{"formula": "Heusler InNi2Mg", "xc": "r²SCAN", "lowest optical-branch frequency at the BZ center (negative for an imaginary mode) [cm^-1]": 138.8}
{"formula": "Al3B2Sb5", "sg": "Imm2", "xc": "PBEsol", "formation energy per atom [eV per atom]": 0.19}